DFT results

When rhombohedral Mg2Li4ON2 in R3m is calculated with an independent-particle absorption spectrum (r²SCAN+rVV10, shifted to HSE06's gap), the birefringence at 589 nm is 0.082, the refractive index at 589 nm is 2.08 and the calculated height of the onset of absorption above the band gap is 0.12 eV.